Calculated properties

formula	case	theory	remark	φ_Bn at the interface where P points from the electrode into the film [eV]	electron injection barrier at the electrode to which the polarization points [eV]	φ_Bp at the interface where P points from the electrode into the film [eV]	Φ_p (P pointing toward the interface) [eV]
a shorted capacitor of wurtzite Al0.67Sc0.33N (0001) between Mo(110) electrodes	8 cation planes thick, ordered alloy with zigzag chains of the rarer cation, bcc Mo strained to fit the film, abrupt single-domain model, with Al in place of the metal of the electrode's first plane at its top interface, polarized toward the top interface	RPBE on r2SCAN+rVV10 geometries	the same calculation in HSE06 missed its lab check; an electrode reconstructed	0.91	1.21	2.10	1.80